Simulation summary

compound	symmetry	method	remark	result
Tl2RaO2	R-3m	r2SCAN+rVV10	-	electron occupation of the 6s subshell per thallium atom 1.7; centroid of the occupied Tl 6s PDOS (E_VBM = 0) -4.13 eV; electron occupation of the 6p subshell per thallium atom 0.9; centroid of the occupied Tl 6p PDOS (E_VBM = 0) -2.50 eV; electron occupation of the 2p subshell per oxygen atom 5.1; centroid of the occupied O 2p PDOS (E_VBM = 0) -1.67 eV
AgMg3Se4	Pm-3m	r2SCAN	metallic, and in good metals electrons carry most of the heat	bulk-to-shear modulus ratio 1.73; P-wave velocity VP 4.96 km s⁻¹; vt 2.83 km s⁻¹; Debye velocity 3.14 km s⁻¹; T_Debye 342 K; κph,min 0.79 W m⁻¹ K⁻¹
Sc2CoPd	Fm-3m	r2SCAN	-	ΔEf -0.59 eV/atom
Cs2AgCo3F12	C2/m	HSE06	-	computed lowest direct bandgap 2.14 eV
ZrCo4Zn	F-43m	r2SCAN with spin–orbit coupling	-	orbital moment μL of Zr for spins parallel to the a axis -0.015 Bohr magnetons; orbital moment μL of Co for spins parallel to the a axis 0.078 Bohr magnetons
Y2MgRu2	P4/mbm	r2SCAN	-	real permittivity ε′ at 633 nm 2.4; imaginary part of the dielectric function at 633 nm 28
LiCuCrF6	C2/c	r2SCAN+U shifted to the HSE06 gap	-	index of refraction along b at a wavelength of 589 nm 1.58; refractive index n for 589 nm light polarised at 35° to the c axis 1.58; principal refractive index at 589 nm (36° from a) 1.63
SrZnOS	Cmcm	r2SCAN	-	CBM effective mass 0.37 mₑ